Formula; Case; Functional; Remark; Result
second transition state in the aqueous cleavage of the Si-O bond of Si(OPO(OH)2)(OSiH3)2-OSiH3 (a cluster model of SiO2) by water; "3 further explicit waters, in pure water, associative path; at this point: H transfer"; B3LYP-D4/C-PCM; -; "d(Si–O) for the bond to the leaving group 1.682 Å; imaginary frequency magnitude 498 cm^-1"
bare Cu(111); "reaction HfCl4 → HfCl3* + Cl* at a full inhibitor layer of butyl(dimethylamino)dimethylsilane (bound by SiMe2(nBu)(NMe2) → SiC8H20N* + ½ H2; 1.3 per nm²), less one molecule per cell,, 1.48 nm² cell, gas at 10 Pa"; transition-state theory on rev-vdW-DF2//r2SCAN+rVV10; "not checked against measurements; the product can fall back, so it assumes a further step that takes 1 s; with estimated vibrations"; "log10 of the site-normalized net reaction rate in s⁻¹ at 150 °C, with competing channels neglected -1.2; log10 of the site-normalized net reaction rate in s⁻¹ at 250 °C, with competing channels neglected -3.2; log10 of the site-normalized net reaction rate in s⁻¹ at 350 °C, with competing channels neglected -4.6"
free pair of neutral hydrogen and barium atoms; pair energy minus the sum of the isolated-atom energies, lowest state found; scalar-relativistic PBE0; not checked against measurements; "E_int at R = 0.25 Å 745.0 eV; E_int at R = 0.3 Å 502.0 eV; E_int at R = 0.35 Å 352.2 eV; E_int at R = 0.4 Å 256.9 eV; E_int at R = 0.45 Å 193.6 eV; E_int at R = 0.5 Å 149.5 eV"
molybdenum thermal ALD on Mo(110), precursor MoCl4, second reactant NH3, third reactant H2; doses: 10 Pa for 2 s then 100 Pa for 10 s then 100 Pa for 10 s, with 5 s purges; a mean-field microkinetic model on RPBE//rev-vdW-DF2 (worse than guessing on published processes); "this model missed its lab check; etching; that may be false, as this functional puts deposition too far uphill; etching may be this functional's error"; net Mo GPC at 400 °C -1.4 atoms/nm²